First-principles data

RPBE gives W at the (11-24)[1-100] symmetric tilt grain boundary in hcp Ru (one solute atom per 0.65 nm²) (remark: only its sign in r2SCAN was checked against measurements) a Rice-Wang change in cleavage work per impurity atom (negative when embrittling), impurity at its minimum-energy site on either cleaved surface of -0.16 eV. ωB97M-V//r²SCAN+rVV10 gives the ligand transfer F* + Al(CH3)3 → CH3* + AlF(CH3)2, which hands CH3 to a top Al atom (originally bonded to 2 O and 2 F) on fluorinated α-Al2O3(0001), with 10.2 F per nm² (1.37 nm² cell) (remark: r2SCAN+rVV10 missed its lab check on barriers; a higher saddle may lie on the way; the saddle may be that of another motion; the starting site has a lower form) an energy barrier from the adsorbed state of 0.13 eV, a transition state energy with respect to the separated reactants of -1.32 eV, an activation energy of the reverse reaction, measured from the adsorbed products of 0.32 eV and an effective barrier including desorption, defined as the largest rise from any state to a later state of 1.16 eV. r²SCAN+rVV10 predicts that the etch step CCl4(g) → CCl3 (near the surface, with no covalent bond to it) + Cl (on 1 Co and 1 Si) (CCl4 breaking its C-Cl bond) on pristine Si–Co–Si-terminated (111) surface of CoSi2 (in-plane supercell area: 1.10 nm2) has a ΔZPE of activation from the adsorbed state of -0.01 eV, a ZPE correction to the transition-state energy (vs. separated reactants) of 0.00 eV and a zero-point energy contribution to the adsorption energy prior to reaction of 0.01 eV. r²SCAN+rVV10 predicts that (111)-oriented bixbyite In2O3 fluorinated to 3.4 bridging F per nm² and then covered with 1.1 adsorbed HF per nm² (in-plane supercell area: 1.78 nm2) (remark: a rebuilt layer, which a real surface needn't reach) has a number of cleaved back bonds in the supercell of 4. r²SCAN on HSE06 geometries gives Cr_Si in low quartz (SiO2) (charge 0, spin 1, about C2 symmetry, nucleus: Cr with 4 O at 1.74 Å, part of the defect and with the most spin) (remark: not checked against measurements) a nuclear quadrupole coupling e²qQ/h of ⁵³Cr of 2.23 MHz. rev-vdW-DF2 gives MoHCp2 adsorbed on Mo(321) (remark: some starts fell apart, so it may be short-lived) an internal Mo-H bond length of the adsorbate of 1.93 Å. ωB97X-D3(BJ) gives the reactant complex (RC) for the ligand-exchange reaction AlH(CH3)2 + Al(C2H5)3 → Al(C2H5)(CH3)2 + AlH(C2H5)2 in the gas phase (singlet state) a relative entropy at 298 K and 1 bar (vs. separated reactants) of -205.5 J/(mol K), an internuclear distance R(Al–Al) of the extra bond between the two reacting species of 2.54 Å, a Mayer bond order for the extra Al-Al bond linking the two reactants of 0.21, a C···Al separation in the additional bonding contact between the reactants of 2.13 Å, a bond order (Mayer) of the additional C···Al bonding interaction between the reactants of 0.62 and a sum of Hirshfeld charges on the atoms of the first reactant of -0.02 e. r²SCAN-D4/SMD//B3LYP-D4 with no outer waters and a literature proton hydration energy gives the aqueous equilibrium [Zn(SO4)(H2O)5] ⇌ [Zn(SO4)(OH)(H2O)4]⁻ + H⁺ (ligand, in any protonation state: sulfate) (remark: the same calculation in ωB97M-V/SMD missed its lab check; the method's mean absolute error on like measurements is 4.0 log units) a −log₁₀ Ka (T = 25 °C) of 11.7.